DFT results

Calculations on the (1 0 0) face of CaSbSc (I4/mmm) (4.5 Å thick) with MACE-MPA-0 (machine-learned potential) yield a surface energy of 0.75 J/m2. With PET-OMat-S (machine-learned potential), we obtain for the (1 0 0) face of BeNaP (P4/nmm) (9.4 Å thick) a surface energy of 0.54 J/m2. Calculations on the (1 1 0) face of AlMoRh2 (P4/mmm) (4.0 Å thick) with DFT (r2SCAN) yield a surface energy of 2.51 J/m2. Calculations on the (001) surface of Hf4TiN4 (I4/m) (6.8 Å film) with PET-MAD-S 1.6 (machine-learned potential) yield a surface energy of 1.76 J/m2. Calculations on the (1 1 0) face of PuRu (Pm-3m) (11.7 Å thick) with PBEsol+SOC (remark: doubtful) yield a surface energy of 1.40 J/m2. With hybrid DFT (HSE06), we obtain for the (0 1 0) face of Al2GaRhSc3Sn2 (Amm2) (6.0 Å thick) (remark: doubtful: it includes the strain energy of another functional's geometry) a surface energy of 1.15 J/m2. Calculations on the (100) surface of Ni3Cu (Imm2) (7.4 Å film) with DFT (PBEsol) yield a surface energy of 2.51 J/m2. Calculations on the (111) surface of MgPt3 (Pm-3m) (6.8 Å film) with PET-OMat-S (machine-learned potential) yield a surface energy of 1.45 J/m2. With SevenNet-0 (machine-learned potential), we obtain for the (11-20) face of ordered CaAuAs0.5Sb0.5 (P3m1) (9.0 Å thick) (remark: doubtful) a surface energy of 0.39 J/m2. With r2SCAN+D4, we obtain for the (0 1 0) face of CsF2Tl (C2/m) (8.3 Å thick) (remark: doubtful: it includes the strain energy of another functional's geometry) a surface energy of 0.20 J/m2. Calculations on the (101) surface of Ag4CuZn5 (P4/mmm) (11.5 Å film) with DFT (PBEsol) (remark: doubtful: the cells may differ in a second way, such as a distortion that only some of them made, so their differences needn't come from the stated change) yield a surface energy of 1.27 J/m2. Calculations on the (0 0 1) face of Au2Cu (I4/mmm) (21.9 Å thick) with EAM (force field) yield a surface energy of 1.15 J/m2.